DFT results

VCo3 (Pm-3m), Zn substituting for V, 1 in 8
functional: hybrid DFT (HSE06)
ΔE_sub: 1.2 eV